At the PBE+D3(BJ) level, AlBNP in No. 187 (+4.5% shear strain between [1-100] and [11-20]) (remark: doubtful) shows a static permittivity of 16.1.